At the rev-vdW-DF2//r²SCAN+rVV10 level, hydroxylated bixbyite In2O3(111) (3.4 bridging OH per nm²) with adsorbed F2 (intact molecule, surface coverage 0.56 nm^-2) (remark: not checked against measurements; partly dissociated, with a bond stretched by over 18%; at best metastable, as a reacted form is lower in r2SCAN+rVV10) shows an energy of adsorption, negative when adsorption is favorable of -0.76 eV.
At the ωB97M-V//ωB97X-D3(BJ) level, the oxidative addition RhCl(PF3)(g) + PH3(g) → RhH(PH2)Cl(PF3)(g) (remark: this method missed its lab check on activation energies) shows an enthalpy barrier at 298 K with respect to the free reactants on the triplet potential energy surface of -7.7 kJ/mol.
According to HSE06 on r²SCAN geometries, an O atom (bonded to 2 In and 2 Zn at 2.02 to 2.12 Å) in a-InGaZnO4 (cooling rate 3 K/ps) (undefected host, quenched structure no. 6) (remark: such values missed their lab check; a learned potential made the glass) has an electric quadrupole coupling constant C_Q of the O-17 nucleus of 3.18 MHz.
According to PBE0-D3(BJ)/SMD//B3LYP-D4, aqueous-phase scission of the titanium–oxygen bond in Ti(OH)3-OTi(OH)3 (a molecular model for TiO2) by HBr (1 M pre-complexed etchant, +3 explicit H2O, new metal-ligand bond forms first) (remark: this method missed its lab check; rough, as its top isn't a saddle; the metal has fewer neighbors than in many solids, so may react far more easily than its film; the metal may hold too few waters; ωB97M-V's barriers on metals are below measured ones; forms with a further bridge, which can be much lower, were left out) has a per-bond log10 TST rate (rate in s⁻¹) for 1 M preassociated etchant at T = 25 °C of 3.6.
At the rev-vdW-DF2 level, an ordered monolayer of the thiol C8H18S (R-SH → RS* + ½ H2, R = octyl) on (111) face of bare aluminum (4.15 molecules/nm², 2 per cell) (remark: this kind of calculation missed its lab check; such tilts were far too large) shows an average tilt of the tails away from the perpendicular to the surface of 41 deg.
According to ωB97M-V//ωB97X-D3(BJ), gaseous Ti(SiH3)(NMe2)3 (name: tris(dimethylamido)(silyl)titanium) has a Si 3p character of the orbital vacated on vertical ionization of 50 %, a Ti 3d character of the orbital vacated on vertical ionization of 25 %, a H 1s character of the orbital vacated on vertical ionization of 9 %, a Ti 4s character of the orbital vacated on vertical ionization of 6 %, a Si 3s character of the orbital vacated on vertical ionization of 5 % and a proportion of the orbital vacated on vertical ionisation lying outside the occupied shells of the free atoms of 5 %.
According to r²SCAN ΔSCF on r²SCAN+rVV10 geometries, a W atom (in C5O5W; bonded to 5 C, and to 2 Ta of the surface) of reacted W(CO)6 (split into C5O5W (on Ta) and CO (on Ta)) on clean (110) surface of tantalum (at a coverage of 0.81/nm²) (remark: its lab check passed, but had no case like this; its calibration, in a metal, may not carry over; other products may be lower; less sure for a transition metal in a compound) has an EB(W 4f7/2) (EF = 0, calibrated to one experimental line) of 31.24 eV.
According to r²SCAN with a full core hole, an O atom (neighbours Ga at 1.83 Å (which has 5 O), Ga at 1.96 Å (5 O), In at 2.26 Å (5 O)) in amorphous In-Ga-Zn-O (In:Ga:Zn = 2:3:1) (sample from quench run 1, no defects, structurally rearranged to lower energy, line broadening of 1 eV, absolute energy scale set by the measured peak of ZnO) (remark: such values missed their lab check; a learned potential made the glass) has an E_onset (O K-edge, σ = 0.25 Mb) of 531.71 eV, an O K-edge absorption centroid position in the 528–548 eV window of 538.37 eV, a 1st peak energy in O K-XANES (of 2 peaks) of 534.1 eV and a hν at the 2nd of 2 O K-edge absorption maxima of 538.8 eV.
At the r²SCAN on r²SCAN+rVV10 geometries level, the reaction Si-N + HBr → Si-Br + H-N of one molecule with one Si-N bond in Si4O5N2 (amorphous) (lowest located in a site search for this bond type) (remark: barely checked against measurements; a learned potential made the glass; probably about 0.2 eV too low, to judge by coupled cluster on molecules; the attacked bond doesn't fully break) shows a relative TS energy ΔETS (w.r.t. the gas-phase reactant and guest-free glass) of 0.14 eV.
According to HSE06 on r²SCAN geometries, a Ga atom (neighbours O at 1.82, 1.87, 1.94 and 1.99 Å; nearest metal Ga at 2.91 Å; 2.08 Å from the defect) at an O vacancy with one H 2.7 Å away (charge 0; as H on metal; the missing O was bonded to 2 In and 2 Ga; the metals nearest to the vacant site are In at 1.9 Å, Ga at 2.1 Å, In at 2.2 Å, Ga at 2.5 Å and Ga at 3.6 Å) in a-In-Ga-O (cation ratio In:Ga = 2:1) (remark: not checked against measurements; a learned potential made the glass; this method's Ga and In couplings were 30 to 70% too small in two measured radicals; the isotropic part lacks core polarization; this form is never the stable one in HSE06) has a ⁶⁹Ga isotropic hyperfine coupling constant of 569 MHz, a smallest-magnitude principal value of the ⁶⁹Ga hyperfine tensor of 537 MHz, a principal ⁶⁹Ga HFCC (middle in magnitude) of 538 MHz and a principal ⁶⁹Ga hyperfine coupling constant of largest magnitude of 631 MHz.
At the r²SCAN molecular dynamics level, one impact of a neutral 50 eV Ar atom on bare Cu(100) slab (impacting along the normal, in-plane distances 0.95 Å and 1.75 Å from two uppermost Cu atoms, at 0 K) (remark: one trajectory, not a mean) shows a largest depth attained by Ar along the inward normal from the uppermost host atom (negative above it) of 0.40 Å, a projectile–Cu distance of closest approach of 1.36 Å and a maximum Cu recoil energy in the slab of 16.18 eV.
According to HSE06 on r²SCAN geometries, interstitial Pd at the perfect screw dislocation in Si (Fd-3m) (Burgers vector 1/2⟨110⟩, line along ⟨110⟩, core structure: glide set, reconstructed with a double period, one defect per 15.4 Å of line) (remark: not checked against measurements) has a lowest-formation-energy charge state in the dislocation core, EF at midgap of 0.00 e and a lowest-formation-energy charge state in the bulk crystal, EF at midgap of 0.00 e.
At the DFT-r2SCAN level, an interstitial H atom adjacent to Ti incorporated on the Hf sublattice (H_i–Ti_Hf) in monoclinic HfO2 (net magnetization 0 μB (q = -1), 1 μB (q = -2), metastable geometry for q = -2) (remark: one charge is never the lowest (negative U); the pair isn't bound at some charges; such energies were too low in their lab check) shows a vertical electron photoionization energy of the defect in charge state -2 of 1.71 eV.
According to rev-vdW-DF2, a bilayer of SnSSe (S-Sn-Se from the bottom) on ZrSe2 midway between AbC AcB and AbC BaC stacking (sites lettered from the bottom, anions in capitals, strained to a common lattice) (remark: not checked against measurements; rough, as the gap is nearly or fully closed) has an electrostatic potential offset between vacuum plateaus (top minus bottom) of 274.9 mV.
At the ωB97X-D3(BJ) level, the gas-phase protolysis SiH2FI + HF → SiH2F2 + HI shows an interatomic distance R(Si-F) of the newly created bond in the first product of 1.59 Å, a first-product Mayer bond order for the newly created Si–F bond of 1.12, a q_Hirshfeld(Si) in product 1 of 0.53 e, a r_H–I (new bond in product 2) of 1.61 Å and a BO_Mayer(H–I) of the new bond in product 2 of 0.99.
At the LAK on r²SCAN geometries level, an In atom (bonded to 6 O; 3.99 Å from the defect) at an O vacancy holding one H (charge -1; as H on metal; the missing O was bonded to 4 In; nearest metals In at 1.9 Å, In at 2.0 Å, In at 2.3 Å, In at 2.9 Å and Zn at 3.7 Å) in a-In-Zn-O (cation ratio In:Zn = 5:1) (remark: such values missed their lab check, which had only other elements; a learned potential made the glass; it may ionize in a larger cell; metals trap two of the electrons, and in HSE06 such forms are almost never as stable as charge +1) shows a C_Q (e²qQ/h) of ¹¹⁵In of 110 MHz.